{"compound": "substitutional Nb–S vacancy complex, with Nb at the W site, in freestanding monolayer 2H-WS2", "method": "r2SCAN+rVV10", "remark": "not checked against measurements", "formation energy when neutral (from bcc Nb, bcc W and α-S) [eV]": 2.37}
{"compound": "O-terminated TiN(111) (1 ML of O on the sites of the next N layer, with H on one third of the O atoms)", "system": "surface Ti atom (bonded to 3 O, and to O of the adsorbate; 0.7 Å above the adsorbate-free surface's top heavy atom) beside reacted N2O (split into N2 (with no bond to the surface) and O (on Ti)), θ = 1.08 nm⁻²", "method": "r2SCAN ΔSCF on r2SCAN+rVV10 geometries", "remark": "its lab check passed, but had no case like this; an idealized termination; its calibration, in a metal, may not carry over; other products may be lower", "Fermi-referenced Ti 2p3/2 XPS binding energy calibrated to a single measured peak [eV]": 455.56}
{"compound": "AlH(iPr-amd) adsorbed on Al/Co-terminated CoAl(110)", "system": "iPr-amd: N,N'-diisopropylacetamidinate", "method": "optB88-vdW//rev-vdW-DF2", "remark": "the same calculation in rev-vdW-DF2 missed its lab check", "formation energy w.r.t. Al(s) + CH4(g) + NH3(g) + H2(g) [eV]": 2.71}
{"compound": "bare amorphous InGaZnO4", "system": "C atom (bonded to 2 H, C and Zn) of intact adsorbed ZnEt2, coverage 0.86 per nm²", "method": "r2SCAN ΔSCF on r2SCAN+rVV10 geometries", "remark": "its lab check passed, but had no case like this; one small patch, and a learned potential made the glass; at best metastable, as a reacted form is lower", "C 1s core-level binding energy (CLBE, from the surface's pre-adsorption vacuum level, aligned to one measured peak) [eV]": 289.30}
{"compound": "Si3N4 on Si(001)", "system": "Si atom (bonded to 4 N at 1.67 to 1.76 Å; 2.2 Å from the defect's centre; 1.7 Å into the amorphous Si3N4 from the interface) at an N dangling bond (backed by two Si) with added F (charge 0; at the interface) in a stack", "method": "DFT-HSE06", "remark": "one small model of the interface", "Si IAO charge (ground state) [e]": 1.45}
{"compound": "gas-phase reaction Si(CH3)3(N(CH3)2) + cyclo[NHSiH2NHSiH2] → Si(CH3)3(NHSiH2NHSiH2N(CH3)2)", "system": "second reactant: a molecular model of a silazane ring of two Si; surface modeled: silicon nitride", "method": "transition-state theory with Eckart tunneling on r2SCAN-D4//ωB97X-D3(BJ)", "remark": "not checked against measurements; a structure keeps a stray imaginary mode", "base-10 logarithm of the limiting high-pressure rate constant k∞ in cm³ molecule⁻¹ s⁻¹ at 100 °C": -23.9, "base-10 logarithm of the limiting high-pressure rate constant k∞ in cm³ molecule⁻¹ s⁻¹ at 200 °C": -22.5, "base-10 logarithm of the limiting high-pressure rate constant k∞ in cm³ molecule⁻¹ s⁻¹ at 300 °C": -21.5, "base-10 logarithm of the limiting high-pressure rate constant k∞ in cm³ molecule⁻¹ s⁻¹ at 400 °C": -20.8}
{"compound": "CuAu-type GaInAs2", "system": "V_{As}-V_{In} pair, In and Ga in alternate (001) planes (the real alloy is mostly random), charge 0, atom: In with 3 As at 2.57 to 2.60 Å, 3.1 Å from the defect", "method": "r2SCAN ΔSCF", "remark": "such values missed their lab check, which had only other elements; one k-point can split like atoms by about 0.3 eV; less sure, as charge may have moved towards the hole", "In 3d core-level shift relative to the perfect crystal [eV]": 0.61, "ΔEB(In 3d) due to final-state effects (vs. the pristine host) [eV]": -0.03}
{"compound": "O(2×2)/Ru(0001) surface with hcp-site O at 1/4 ML coverage", "system": "C atom (bonded to 2 H, C and S) of intact adsorbed EtSH, θ = 0.99 nm⁻²", "method": "RPBE ΔSCF on r2SCAN+rVV10 geometries", "remark": "its lab check passed, but had no case like this", "Fermi-referenced C 1s XPS binding energy calibrated to a single measured peak [eV]": 284.91}
{"compound": "gaseous As(vinyl)3", "system": "name: trivinylarsine", "method": "binary-encounter-Bethe (BEB) theory on Hartree-Fock orbitals with an ωB97M-V threshold", "remark": "not checked against measurements", "total electron-impact ionization cross section at 10 eV [Å²]": 0.330, "total electron-impact ionization cross section at 12 eV [Å²]": 1.42, "total electron-impact ionization cross section at 15 eV [Å²]": 3.63, "total electron-impact ionization cross section at 20 eV [Å²]": 7.49, "total electron-impact ionization cross section at 30 eV [Å²]": 13.2, "total electron-impact ionization cross section at 50 eV [Å²]": 17.6}
{"compound": "gas-phase reaction In(hmds)3 → In(hmds)2 + hmds", "system": "hmds: bis(trimethylsilyl)amido", "method": "PBE0-D3(BJ)", "R(In-N_LG) in the reactant, LG = leaving group [Å]": 2.057, "overall Wiberg-Mayer bond order between the leaving ligand and the rest of the complex": 0.79, "k_rel (relaxed force constant) of the bond undergoing dissociation [N/m]": 237, "atoms-in-molecules (AIM) charge on the leaving ligand in the reactant [e]": -0.56, "unrelaxed electronic dissociation energy [kJ mol⁻¹]": 366}
{"compound": "α-cristobalite SiO2(101) surface with 4.9 single silanol groups per nm²", "system": "surface O atom (bonded to H and Si, and to Ga of the adsorbate; donating an H bond to O; 0.1 Å below the adsorbate-free surface's top heavy atom) beside the adsorbed product of the step O-H* + GaEt3 → O-GaEt2* + C2H6, θ = 0.61 nm⁻²", "method": "PBEsol ΔSCF on r2SCAN+rVV10 geometries", "remark": "its lab check passed, but had no case like this; the product may have lower forms", "O 1s core-level binding energy (CLBE, from the surface's pre-adsorption vacuum level, aligned to one measured peak) [eV]": 538.97, "ΔEB(O 1s) relative to the substrate line [eV]": 1.03}
{"compound": "decomposition of adsorbed CCHCHCHCO to adsorbed CHCHCHC and adsorbed CO on the Rh(111) surface", "method": "optB88-vdW//rev-vdW-DF2", "remark": "the same calculation in rev-vdW-DF2 missed its lab check", "barrier height from the adsorbed reactant to the transition state [eV]": 0.71}
{"compound": "clean α-Al2O3(0001) surface", "system": "etch step *OH + *OH → *O + H2O(g) (H2O forming from OH and a neighbouring OH; once the site has reacted with 2 HCl), in-plane supercell area: 1.37 nm2", "method": "r2SCAN+rVV10", "remark": "the initial surface may have a lower form", "ΔE_ZPE for the activation barrier [eV]": -0.05, "zero-point vibrational energy correction to the reaction energy, final state the separated products [eV]": -0.16}
{"compound": "Si0.5Ge0.5(100)-(2×1), with one Cl on each dimer atom", "system": "reaction Cl* + AsH3 → AsH2* + HCl, 1.22 nm² cell, gas at 10 Pa", "method": "transition-state theory on ωB97M-V//r2SCAN+rVV10", "remark": "r2SCAN+rVV10 missed its lab check on sticking probabilities; one random arrangement of the alloy", "activation energy of the reaction from the adsorbed state, from the local Arrhenius slope at 250 °C [eV]": 1.09, "log10(k/s⁻¹) from the adsorbed state at 250 °C": 0.4, "log10 of the rate constant of the reverse reaction in s⁻¹ at 250 °C": 6.0, "log10 γ (γ = reaction probability per collision) at 250 °C": -12.8}
{"compound": "the gas-phase protolysis SiH3N(CH3)2 + CH3OH → SiH3OCH3 + HN(CH3)2", "method": "PBE0-D3(BJ)//ωB97X-D3(BJ)", "ΔrH(298 K) [kJ mol⁻¹]": -37.2}
{"compound": "amorphous In-Ga-Zn-O (In:Ga:Zn = 3:1:2)", "system": "Zn atom (bonded to 4 O; 3.78 Å from the defect) at an O vacancy holding one H (charge +1; as H on metal; the missing O was bonded to 3 In and 1 Zn; nearest metals Zn at 1.7 Å, In at 2.2 Å, In at 2.5 Å, In at 2.6 Å and In at 3.4 Å)", "method": "DFT-r2SCAN", "remark": "such values missed their lab check; a learned potential made the glass; includes a lasting rearrangement of the glass", "⁶⁷Zn quadrupole coupling C_Q (eQV_zz/h) [MHz]": 29.9, "asymmetry ηQ of the quadrupole coupling tensor": 0.25}
{"compound": "gas-phase ligand exchange Pt(MeCp)(CH3)3 + AlH3 → PtH(CH3)3 + AlH2(MeCp)", "method": "ωB97X-D3(BJ)", "remark": "a species has a lower, rearranged form", "reaction entropy change ΔS at 298 K and a pressure of 1 bar [J/(mol K)]": 48.1, "zero-point vibrational energy contribution to the heat of reaction [kJ mol⁻¹]": 1.5}
{"compound": "reaction Ni(CH2CHCH2)Cp(g) + SiH4(g) → NiSi(s) + CpH(g) + CH3CHCH2(g) + H2(g)", "method": "r2SCAN+rVV10//rev-vdW-DF2", "remark": "this method missed its lab check, putting depositions too far uphill", "electronic energy change of the reaction, ΔE [eV]": -2.13, "Gibbs reaction energy at 200 °C, all gases at 1 bar each [eV]": -2.68, "Gibbs reaction energy at 300 °C, all gases at 1 bar each [eV]": -2.81, "Gibbs reaction energy at 400 °C, all gases at 1 bar each [eV]": -2.95}
{"compound": "clean W(110)", "system": "ordered monolayer of the alkyne C14H26 (R-C≡CH → RCC* + ½ H2, R = dodecyl), 3.54 molecules per square nanometre, with 1 in the computational cell", "method": "BEEF-vdW on rev-vdW-DF2 geometries", "remark": "not checked against measurements", "per-molecule reaction energy ΔEr (from the uncoated surface and gaseous reactant, ΔEr < 0 favorable) [eV]": -4.18, "work function of the surface without the monolayer [eV]": 5.06}
{"compound": "amorphous In-Ga-Zn oxide (In:Ga:Zn = 2:1:1)", "system": "O atom (bonded to 1 In and 2 Ga; 3.21 Å from the defect) at interstitial H (charge +1; as a hydroxyl; nearest metals Ga at 2.5 Å, Zn at 2.6 Å, In at 2.7 Å, Zn at 2.8 Å and In at 3.0 Å)", "method": "DFT-r2SCAN", "remark": "not checked against measurements; a learned potential made the glass; includes a lasting rearrangement of the glass; without the cell's charged background, about 0.2 eV higher per unit of positive charge; with the core hole its sign may differ", "initial-state O 1s core-level binding energy shift relative to the O average in the defect-free film [eV]": 0.48, "change in the atom's initial-state O 1s binding energy on introducing the defect [eV]": 0.31}
{"compound": "monoclinic hafnium oxide", "space_group": "P21/c", "system": "diffusion of interstitial Sn, path: the lowest for long-range travel within one plane, charge +4", "method": "DFT-HSE06", "remark": "not checked against measurements", "migration energy barrier [eV]": 2.46}
{"compound": "In-Ga-O in the amorphous phase (In:Ga at. ratio 2:1)", "system": "Ga atom (bonded to 4 O; 3.14 Å from the defect) at an O vacancy (charge +2; the missing O was bonded to 1 In and 2 Ga; nearest metals Ga at 2.3 Å, Ga at 2.4 Å, In at 2.4 Å, Ga at 3.1 Å and Ga at 3.1 Å)", "method": "HSE06 on r2SCAN geometries", "remark": "such values missed their lab check; a learned potential made the glass; the structure isn't a minimum in HSE06; includes a lasting rearrangement of the glass", "NQCC C_Q for Ga-71 [MHz]": -7.6}
{"compound": "[VO(O2)(OH)2]⁻ = [VO2(O2)(OH)]²⁻ + H⁺ (aqueous)", "system": "ligand, in any protonation state: peroxide", "method": "DLPNO-CCSD(T)/CBS//B3LYP-D4 plus ωB97M-V/SMD solvation with no outer waters and a literature proton hydration energy", "remark": "the same calculation in ωB97M-V/SMD missed its lab check; the method's mean absolute error on like measurements is 4.4 log units; a large T1 diagnostic", "negative base-10 logarithm of the acid dissociation constant at 25 °C": 11.4}
{"compound": "AlN(0001) surface terminated by NH2 on three quarters of the top Al and by NH3 on the remaining quarter", "system": "trimethoxy(propyl)silane adsorbed, 1.00 nm² periodic slab model", "method": "transition-state theory on rev-vdW-DF2//r2SCAN+rVV10", "remark": "not checked against measurements; the polar slab has an unscreened field", "Arrhenius parameter Ea of molecular desorption at 250 °C [eV]": 0.62, "log10 of the rate coefficient for molecular desorption in s⁻¹ at 150 °C": 10.8, "log10 of the rate coefficient for molecular desorption in s⁻¹ at 250 °C": 12.2}